| Compound | System | Functional | Remark | Result |
|---|---|---|---|---|
| α-cristobalite SiO2(101) with 4.9 single silanols per nm² | etch step (*O)2GeF2 + HF(g) + H2O(g) → (*O)GeF3 + *OH + H2O(g) (HF breaking the Ge-O back bond, with H2O as the proton's relay; once the site has reacted with 1 HF; Ge in place of the reacting Si atom), 1.63 nm² cell | HSE06-D3(BJ)//r²SCAN+rVV10 with a CCSD(T) cluster correction | not checked against measurements | co-adsorption energy of both molecules before reaction (negative if bound) -1.30 eV; reaction energy (from the separated reactants to the separated products) -0.19 eV; reaction energy (from the separated reactants to the adsorbed products, before desorption) -0.74 eV; desorption energy of the gaseous product 0.55 eV |
| β-Si3N4(10-10) surface with 4.5 NH2 groups and 4.5 NH groups per nm² | etch step (*N)3Si(OH) + H2O(g) + H2O(g) → (*N)2Si(OH)2 + *NH + H2O(g) (H2O breaking the Si-N back bond, with a second H2O as the proton's relay), supercell cross-section 1.32 nm² | rev-vdW-DF2//r²SCAN+rVV10 | not checked against measurements | co-adsorption energy of both molecules before reaction (negative if bound) -1.23 eV; reaction energy (from the separated reactants to the separated products) 0.30 eV; reaction energy (from the separated reactants to the separated products, at the best site found) -0.38 eV; reaction energy (from the separated reactants to the adsorbed products, before desorption) 0.01 eV |
| H-terminated Ge(111) (one H per surface Ge atom) | etch step (*Ge)Ge(OH)3 + H2O(g) + NH3(g) → *GeH + Ge(OH)4(g) + NH3(g) (H2O breaking the last Ge-Ge back bond, with NH3 as the proton's relay; once the site has reacted with 2 H2O), supercell cross-section 1.25 nm² | HSE06-D3(BJ)//r²SCAN+rVV10 | not checked against measurements | co-adsorption energy of both molecules before reaction (negative if bound) -0.98 eV |